Compound & Space group & Functional & Result \\
\hline
LuRuZn$_{2}$ & Fm$\bar{3}$m & DFT (r2SCAN) & magnetic moment 0.00 μB/atom \\
Sb$_{2}$SeI & R$\bar{3}$m & r2SCAN with spin-orbit coupling & inversion energy by r2SCAN (negative if inverted) -0.29 eV \\
K$_{4}$Ga$_{3}$AlSi$_{4}$O$_{16}$ & I$\bar{4}$ & DFT (PBEsol) & volume 15.2 Å³/atom \\
MgTa$_{2}$S$_{4}$ & Imm2 & DFT (r2SCAN) & theoretical Kane energy of the transition across the least direct gap 0.00 eV; theoretical height of the onset of absorption above the band gap 1.30 eV \\
La(CN$_{2}$)Cl & P2$_{1}$/m & r2SCAN, of the electrons alone, at long wavelengths & refractive index 2.101; birefringence 0.411 \\
Mg2ZnBN3 & R3m & r2SCAN+rVV10 & theoretical Kane energy of the transition across the least direct gap 2.66 eV \\
NaCa$_{2}$ScO$_{4}$ & Cmmm & hybrid DFT (HSE06) & theoretical band gap 5.46 eV \\
CaAuSn & F$\bar{4}$3m & DFT (r2SCAN) & density 7.57 g/cm³; energy above competing phases 89 meV/atom; cohesive energy 3.63 eV/atom; states at Fermi level 0.69 per eV per atom \\